Crystal & System & Theory & Remark & log10 of the site-normalized net reaction rate in s⁻¹ at 150 °C, with competing channels neglected & log10 of the site-normalized net reaction rate in s⁻¹ at 250 °C, with competing channels neglected & log10 of the site-normalized net reaction rate in s⁻¹ at 350 °C, with competing channels neglected \\
\hline
amorphous SiO2 with 4.1 OH per nm² & reaction O-H* + Hf(NEtMe)4 → O-Hf(NEtMe)3* + HNEtMe (Hf(NEtMe)4 = tetrakis(ethylmethylamido)hafnium) at a full inhibitor layer of bis(dimethylamino)dimethylsilane (bound by SiMe2(NMe2)2 + H* → SiC4H12N* + C2H7N; 2.1 per nm²), 1.45 nm² cell, gas at 10 Pa & transition-state theory on optB88-vdW//r2SCAN+rVV10 & not checked against measurements; from a constrained structure, not a true saddle; one patch of a glass that a learned potential made; the slab has a lower form; with estimated vibrations & -4.3 & -5.0 & -5.5 \\